the gas-phase conversion of Nb(CH3)3Cl2 to Nb(CH3)3ClI via protonolysis by HI with release of HCl was studied in ωB97X-D3(BJ), where its Nb-I distance (new bond in the first product) equals 2.67 Å, its Nb-I Mayer bond order (new bond in the first product) equals 1.24, its Hirshfeld charge on the Nb in the first product equals 0.76 e, its H-Cl distance (new bond in the second product) equals 1.28 Å and its H-Cl Mayer bond order (new bond in the second product) equals 0.99.